Simulation summary

At the r²SCAN level, Rh2Ag (P-3m1) shows a V/N of 14.8 Å3/atom. According to r²SCAN, OsRuN4 (Pmn21) (2 + 2 superlattice) has a V/N of 9.0 Å3/atom. According to MS-B86bl, TaMo2 (Fd-3m) has a density of states within about 0.4 eV of the Fermi energy of 0.938 states/eV per atom. According to PBEsol, Hf2CoIrNi2Si6 (R3m) (m/n superlattice, m = 2, n = 2) has a V/N of 14.9 Å3/atom. At the r²SCAN+rVV10 level, TaRu2In (Fm-3m) shows a density of states within about 0.4 eV of the Fermi energy of 0.240 states/eV per atom. At the MACE-MPA-0 (machine-learned potential) level, BaCaAu6Ga2 (P4mm) (m/n superlattice, m = 2, n = 2) (remark: doubtful: it relaxed to a cell whose proportions differ from the given one's by over 8%) shows a V/N of 23.2 Å3/atom. According to PBEsol, Nd2InAl (P4/mmm) (remark: doubtful) has a c lattice constant of 7.480 angstrom. At the r²SCAN level, MoWIr2Co4 (Cm) (m/n superlattice, m = 2, n = 2) shows a formation energy from the elements of -0.08 eV per atom. According to rev-vdW-DF2, NiPdB (P4/nbm) (2 + 2 superlattice) has a density of states within about 0.4 eV of the Fermi energy of 0.561 states/eV per atom. At the MACE-MPA-0 (machine-learned potential) level, Heusler FeCo2Si shows a V/N of 11.1 Å3/atom. At the r²SCAN level, Ba2CPNI2 (Cm) shows a density of 4.015 g/cm^3, an avg. NN distance rNN of 2.442 angstrom, a length of lattice vector a of 11.19 angstrom, a unit-cell parameter b of 5.138 angstrom, a c lattice constant of 8.478 angstrom and an angle β between the conventional lattice vectors a and c of 96.43 °. According to PBEsol, AlInB4 (Pmma) (2 + 2 superlattice) has a V/N of 10.0 Å3/atom. According to PBEsol, NpAlGa (P6/mmm) (1 + 1 superlattice) has a density of 10.27 g/cm^3, an avg. NN distance rNN of 2.736 angstrom, a length of lattice vector a of 4.749 angstrom, a c lattice constant of 5.526 angstrom, a mean Ga–neighbor distance (11 nearest neighbors) of 2.920 angstrom and a mean Al–neighbor distance (11 nearest neighbors) of 2.930 angstrom. According to SOGGA, Pt10InPb (Pmmm) (remark: doubtful: it includes the strain energy of another functional's geometry) has a formation energy from the elements of -0.11 eV per atom. At the vdW-DF-cx level, L12 Pt3Ag (Pm-3m) shows a formation energy from the elements of 0.03 eV per atom. According to EV93, BeHgGe2As4 (I-4) has an effective mass of electrons of 0.05 m_0. At the HSE06 level, HfNbSe2Te2 (P3m1) shows a calculated E_gap of 0.00 eV. According to PBEsol, Ca2Sn4Se3S3 (P2/c) (2 + 2 superlattice) (remark: doubtful: the gap is so narrow that the bands may be inverted) has a hole effective mass (harmonic mean over directions) of 0.155 m_0. According to r²SCAN, USbSe (P4/nmm) has a density of states within about 0.4 eV of the Fermi energy of 0.815 states/eV per atom, a spin polarization near the Fermi level of 81.50 % and a largest atomic spin magnetic moment of 2.596 μ_B. Experimentally, it has an ordered moment of 1.5 μB (ZrSiS type, for U). At the r²SCAN level, PtMn2Ni2 (P4/m) (m/n superlattice, m = 1, n = 1) shows a calculated E_gap of 0.00 eV. According to sX-LDA, AgAuO2 (P21/m) (m/n superlattice, m = 2, n = 2) has a calculated E_gap of 0.55 eV. At the optB88-vdW level, Rb2Pt3Se2S2 (Fmm2) (1 + 1 superlattice) shows a hole effective mass (harmonic mean over directions) of 0.792 m_0. According to PBEsol, MoWFe2Pt4 (P4/mmm) (m/n superlattice, m = 1, n = 1) has a longitudinal sound velocity vl (polycrystalline) of 5.144 km s⁻¹, a transverse sound velocity vt of the polycrystalline aggregate of 2.877 km s⁻¹ and a Debye temperature from elastic constants of 393.7 K. At the EAM (force field) level, TaCoPtAl (Pmma) shows a G_VRH of 50.62 GPa, a Young's modulus (Voigt–Reuss–Hill average) of 138.3 GPa, an ω_max(Γ) of the simulation cell of 318.2 1/cm, a νH of 0.366, a longitudinal sound velocity vl (polycrystalline) of 4.304 km s⁻¹ and a transverse sound velocity vt of the polycrystalline aggregate of 1.980 km s⁻¹.